Calculations on CoRhIrS$_{4}$ (Imma, #74) with r2SCAN+rVV10 yield a net spin moment of 0.00 μ_B/atom.
Calculations on CuSe (P6$_{3}$/mmc, #194) with HSE06+D3 yield a net spin moment of 0.00 μ_B/atom.
Calculations on Sr$_{3}$TiNb$_{4}$O$_{15}$ (Pc, #7) with r2SCAN+rVV10 yield a net spin moment of 0.00 μ_B/atom.
With r²SCAN, we obtain for Ag$_{3}$Au$_{3}$Ge$_{10}$P$_{12}$ (R3m, #160) a net spin moment of 0.00 μ_B/atom.